the aqueous cleavage of the Mo-O bond of MoO2(OH)-OMoO2OH (a cluster model of MoO3) by acid hydrolysis with H3O⁺ (4 further explicit waters, etchant at 1 mol/L, hydrolysis) was studied in ωB97M-V/SMD//B3LYP-D4 (remark: this method missed its lab check; the change with temperature is unreliable; the metal has fewer neighbors than in many solids, so may react far more easily than its film; the metal may hold too few waters; ωB97M-V's barriers on metals are below measured ones; forms with a further bridge, which can be much lower, were left out), where its Gibbs free energy of activation ΔG‡ at 80 °C for the greatest climb from the reactants or any previously reached minimum equals 54.8 kJ/mol, its per-bond log10 TST rate (rate in s⁻¹) for 1 M etchant at T = 80 °C equals 4.8, its Gibbs free energy of activation ΔG‡ at 160 °C for the greatest climb from the reactants or any previously reached minimum equals 72.0 kJ/mol and its per-bond log10 TST rate (rate in s⁻¹) for 1 M etchant at T = 160 °C equals 4.3.

Within ωB97M-V/SMD//B3LYP-D4, the aqueous cleavage of the Si-N bond of Si(OH)3-NH2 (a cluster model of silicon nitride) by OH⁻ (6 further explicit waters, etchant at 1 mol/L, associative path) (remark: this method missed its lab check; the change with temperature is unreliable; ωB97M-V's Si-N barriers are far below those from measured etch rates) is found to have a Gibbs free energy of activation ΔG‡ at 80 °C for the greatest climb from the reactants or any previously reached minimum of 49.7 kJ/mol and a per-bond log10 TST rate (rate in s⁻¹) for 1 M etchant at T = 80 °C of 5.5.

Si–Ge bond cleavage in Si(OH)3-Ge(GeH3)3 (a cluster model of SiGe) by HF2⁻ in aqueous solution (microsolvated by 3 extra waters, 1 mol/L etchant, associative route) was studied in ωB97M-V/SMD//B3LYP-D4 (remark: this method missed its lab check; the change with temperature is unreliable; ωB97M-V's barriers for Ge and SiGe are far above those from measured etch rates), where its Gibbs free energy of activation ΔG‡ at 80 °C for the greatest climb from the reactants or any previously reached minimum equals 62.1 kJ/mol and its per-bond log10 TST rate (rate in s⁻¹) for 1 M etchant at T = 80 °C equals 3.7.

Ge–O bond cleavage in Ge(OH)3-OGe(OH)3 (a cluster model of GeO2) by HF2⁻ in aqueous solution (microsolvated by 2 extra waters, 1 mol/L etchant, associative route) was studied in ωB97M-V/SMD//B3LYP-D4 (remark: this method missed its lab check; the change with temperature is unreliable), where its Gibbs free energy of activation ΔG‡ at 80 °C for the greatest climb from the reactants or any previously reached minimum equals 22.7 kJ/mol and its per-bond log10 TST rate (rate in s⁻¹) for 1 M etchant at T = 80 °C equals 9.5.

Within ωB97M-V/SMD//B3LYP-D4, Si-Si bond breaking by HF in the presence of H3O⁺ in water for silicon modeled as a SiH(OH)2-SiH3 cluster (associative mechanism, 3 additional explicit waters, preformed etchant complex at 1 mol/L) (remark: this method missed its lab check; the change with temperature is unreliable) is found to have a Gibbs free energy of activation ΔG‡ at 80 °C for the greatest climb from the reactants or any previously reached minimum of 107.8 kJ/mol and a common logarithm of the transition-state theory (TST) rate per bond per second with 1 molar pre-associated etchant at 80 °C of -3.1.

Within ωB97M-V/SMD//B3LYP-D4, the aqueous In–Sb oxidation reaction between Br2 and the InCl2(H2O)–SbH2 molecular cluster model of InSb (3 extra explicit H2O, [etchant] = 1 M, multistep oxidation pathway) (remark: this method missed its lab check; the change with temperature is unreliable; rough, as its top isn't a saddle; the metal has fewer neighbors than in many solids, so may react far more easily than its film; the metal may hold too few waters; ωB97M-V's barriers on metals are below measured ones) is found to have a Gibbs free energy of activation ΔG‡ at 80 °C for the greatest climb from the reactants or any previously reached minimum of 30.0 kJ/mol and a per-bond log10 TST rate (rate in s⁻¹) for 1 M etchant at T = 80 °C of 8.4.

the aqueous cleavage of the Si-N bond of Si(NHSiH3)2(NH2)-NH2 (a cluster model of silicon nitride) by H3PO4 with H3O⁺ (3 further explicit waters, etchant at 1 mol/L, its parts already together, associative path) was studied in ωB97M-V/SMD//B3LYP-D4 (remark: this method missed its lab check; the change with temperature is unreliable; ωB97M-V's Si-N barriers are far below those from measured etch rates), where its Gibbs free energy of activation ΔG‡ at 80 °C for the greatest climb from the reactants or any previously reached minimum equals 23.8 kJ/mol, its common logarithm of the transition-state theory (TST) rate per bond per second with 1 molar pre-associated etchant at 80 °C equals 9.3, its Gibbs free energy of activation ΔG‡ at 160 °C for the greatest climb from the reactants or any previously reached minimum equals 22.4 kJ/mol and its common logarithm of the transition-state theory (TST) rate per bond per second with 1 molar pre-associated etchant at 160 °C equals 10.3.

Within ωB97M-V/SMD//B3LYP-D4, H3PO4-induced Sn–O bond scission in SnF3-OSi(OH)3 (a cluster representing tin silicate) in water (3 extra explicit H2O, [etchant] = 1 M, incoming ligand coordinates to the metal first) (remark: this method missed its lab check; the change with temperature is unreliable; the metal has fewer neighbors than in many solids, so may react far more easily than its film; the metal may hold too few waters; ωB97M-V's barriers on metals are below measured ones; forms with a further bridge, which can be much lower, were left out) is found to have a Gibbs free energy of activation ΔG‡ at 80 °C for the greatest climb from the reactants or any previously reached minimum of 59.1 kJ/mol, a per-bond log10 TST rate (rate in s⁻¹) for 1 M etchant at T = 80 °C of 4.1, a Gibbs free energy of activation ΔG‡ at 160 °C for the greatest climb from the reactants or any previously reached minimum of 60.5 kJ/mol and a per-bond log10 TST rate (rate in s⁻¹) for 1 M etchant at T = 160 °C of 5.7.

Within ωB97M-V/SMD//B3LYP-D4, the aqueous cleavage of the Si-Si bond of Si(OH)3-SiH2PH2 (a cluster model of phosphorus-doped silicon) by OH⁻ (3 further explicit waters, etchant at 1 mol/L, associative path) (remark: this method missed its lab check; the change with temperature is unreliable) is found to have a Gibbs free energy of activation ΔG‡ at 80 °C for the greatest climb from the reactants or any previously reached minimum of 53.7 kJ/mol and a per-bond log10 TST rate (rate in s⁻¹) for 1 M etchant at T = 80 °C of 4.9.